Computed values

Cs2LuScTe4 (space group R-3m), 2:2 superlattice | PET-OMat-S+D3(BJ) (machine-learned potential) | volume: 36.0 Å³ per atom
Ge3SSeTe (space group Imm2) | SG4 (remark: doubtful: it relaxed to a cell whose proportions differ from the given one's by over 8%) | volume: 22.0 Å³ per atom
Ta4VW (space group Pmmm), 1:1 superlattice | PBEsol | volume: 16.6 Å³ per atom
ordered Ag2In0.5Ga0.5 (space group C2/m), 2:2 superlattice | r2SCAN | volume: 17.9 Å³ per atom
Mo2SiP (space group Pmc21), 1:1 superlattice | r2SCAN | volume: 14.7 Å³ per atom
Mg2ZnAl2 (space group P2/m) | PET-OMAD-S (machine-learned potential) (remark: doubtful) | volume: 18.1 Å³ per atom
V2FeRu (space group Pmmm), 3:3 superlattice | PBEsol | volume: 12.3 Å³ per atom
CsKRbAu3As2 (space group R3m), 1:1 superlattice | r2SCAN | volume: 30.2 Å³ per atom